{"compound": "amorphous InGaZnO4 with a low mass density of 4.75 g cm⁻³", "system": "Ga atom (with a share of the trapped electrons; neighbours O at 1.82, 1.91 and 2.03 Å; nearest metal Zn at 2.49 Å; 2.35 Å from the defect) at an O vacancy (charge 0; the missing O was bonded to 2 Ga and 1 Zn; nearest metals Ga at 2.1 Å, Ga at 2.4 Å, Zn at 2.6 Å, In at 3.6 Å and In at 3.6 Å)", "method": "HSE06 ΔSCF on r2SCAN geometries", "remark": "not checked against measurements; a learned potential made the glass", "core-level Ga 2p binding-energy shift (relative to its element's mean in the defect-free film) [eV]": -0.07}